Simulation summary

According to r²SCAN, FeAlO3 in R3c has a crystallographic density D<sub>x</sub> of 4.71 g/cm³, a decomposition energy ΔE<sub>d</sub> (compound minus competing phases) of 39 meV atom⁻¹ and a cohesive energy E<sub>c</sub> of 5.81 eV atom⁻¹.

According to r²SCAN, In2GeSe in I-42d has an enthalpy of formation of -0.34 eV atom⁻¹.

At the r²SCAN+U level, Co1 Cu2 O5 Si1 in C2/c shows a K<sub>0</sub> of 94 GPa.

According to r²SCAN, NiGaSn in Pnma has a crystallographic density D<sub>x</sub> of 8.13 g/cm³, a decomposition energy ΔE<sub>d</sub> (compound minus competing phases) of 95 meV atom⁻¹, a cohesive energy E<sub>c</sub> of 3.77 eV atom⁻¹ and an electronic DOS g(E<sub>F</sub>) of 0.26 per eV per atom.

At the r²SCAN level, Al1 Ba4 O8 Sb1 in Cmmm shows a K<sub>0</sub> of 104 GPa.

At the r²SCAN+rVV10 level, Al1 F6 Li1 Mn1 in P-31c shows a cell volume per atom of 10.4 Å³/atom.

At the r²SCAN level, SrDy2O4 in Pnma shows a cell volume per atom of 14.6 Å³/atom.

At the r²SCAN level, Fe1 Mn3 in Immm shows a K<sub>0</sub> of 91 GPa.

At the r²SCAN+rVV10 level, Ag3 P1 Se4 in Pmn2<sub>1</sub> shows a cell volume per atom of 23.8 Å³/atom.

At the r²SCAN level, the (100) surface of MnOs in Pmma shows an E<sub>surf</sub> of 2.45 J/m^2.

According to r²SCAN, Mn1 Pd4 in I4/m has a crystallographic density D<sub>x</sub> of 10.71 g/cm³, a decomposition energy ΔE<sub>d</sub> (compound minus competing phases) of 9 meV atom⁻¹, a cohesive energy E<sub>c</sub> of 4.22 eV atom⁻¹ and an electronic DOS g(E<sub>F</sub>) of 0.97 per eV per atom.

According to r²SCAN, Mg2 Pt4 Si3(041) in Cmce has an E<sub>vac</sub> − E<sub>F</sub> of 4.38 eV.